{"compound": "InPdZrSc", "space_group": "#99", "method": "r2SCAN", "average QTAIM charge of Sc [e]": 1.50, "average QTAIM charge of Zr [e]": 1.15, "average QTAIM charge of Pd [e]": -1.58, "average QTAIM charge of In [e]": -1.07}
{"compound": "Au5Pt3", "space_group": "#10", "method": "r2SCAN", "average QTAIM charge of Pt [e]": -0.08, "average QTAIM charge of Au [e]": 0.05}
{"compound": "NbPdCu2", "space_group": "Pmmn", "method": "r2SCAN", "average QTAIM charge of Nb [e]": 1.32, "average QTAIM charge of Pd [e]": -0.79, "average QTAIM charge of Cu [e]": -0.26}
{"compound": "CuMg3Sr", "space_group": "#11", "method": "r2SCAN", "average QTAIM charge of Sr [e]": 1.22, "average QTAIM charge of Mg [e]": 0.48, "average QTAIM charge of Cu [e]": -2.65}
{"compound": "CmAlH6", "space_group": "#166", "method": "r2SCAN", "mean net Bader charge per curium atom [e]": 1.85, "average QTAIM charge of Al [e]": 2.36, "average QTAIM charge of H [e]": -0.70}
{"compound": "C9H7ClN2S2", "space_group": "#4", "method": "r2SCAN+rVV10", "average QTAIM charge of C [e]": 0.19, "average QTAIM charge of H [e]": 0.07, "average QTAIM charge of N [e]": -1.29, "average QTAIM charge of S [e]": 0.29, "average QTAIM charge of Cl [e]": -0.20}
{"compound": "C18H10N2O", "space_group": "#2", "method": "r2SCAN+rVV10", "average QTAIM charge of C [e]": 0.16, "average QTAIM charge of H [e]": 0.08, "average QTAIM charge of O [e]": -1.18, "average QTAIM charge of N [e]": -1.28}
{"compound": "C8H9BrOS", "space_group": "P-1", "method": "r2SCAN+rVV10", "average QTAIM charge of C [e]": 0.08, "average QTAIM charge of H [e]": 0.07, "average QTAIM charge of O [e]": -1.05, "average QTAIM charge of S [e]": -0.05, "average QTAIM charge of Br [e]": -0.18}
{"compound": "RhNbSe4", "space_group": "#31", "method": "r2SCAN+rVV10", "average QTAIM charge of Rh [e]": 0.19, "average QTAIM charge of Nb [e]": 1.71, "average QTAIM charge of Se [e]": -0.48}
{"compound": "Zn3AuSc6", "space_group": "#11", "method": "r2SCAN", "average QTAIM charge of Sc [e]": 1.38, "average QTAIM charge of Au [e]": -2.82, "average QTAIM charge of Zn [e]": -1.82}
{"compound": "EuFrSb", "space_group": "#129", "method": "r2SCAN+rVV10", "average QTAIM charge of Fr [e]": 0.66, "average QTAIM charge of Eu [e]": 1.22, "average QTAIM charge of Sb [e]": -1.89}
{"compound": "PtPd4Y", "space_group": "#12", "method": "r2SCAN", "average QTAIM charge of Y [e]": 1.75, "average QTAIM charge of Pd [e]": -0.30, "average QTAIM charge of Pt [e]": -0.56}